amorphous InGaZnO4 with 6.9 OH per nm², reaction HfCl4 → HfCl3* + Cl* at a full inhibitor layer of aniline (bound by aniline + OH* → C6H6N* + H2O; 4.3 per nm²), less one molecule per cell,, 1.16 nm² cell
functional: rev-vdW-DF2//r2SCAN+rVV10
remark: not checked against measurements; from a constrained structure, not a true saddle; one patch of a glass that a learned potential made; the slab has a lower form
ETS relative to the separated reactants: -0.21 eV
reaction barrier from the adsorbed state: 0.83 eV
shift of the transition-state energy by the inhibitor, inhibited less uninhibited surface, each at its best site: 1.30 eV